Computed values

With PBE, we obtain for hexagonal YGa2 (space group P6/mmm, hexagonal) a near-Fermi-level density of states (DOS, window half-width ≈ 0.4 eV) of 0.439 states/eV per atom.
Calculations on orthorhombic ordered Sn0.5Ge0.5Se (space group Pmc21, orthorhombic) with rVV10 yield a mean atomic volume of 26.9 Å^3/atom.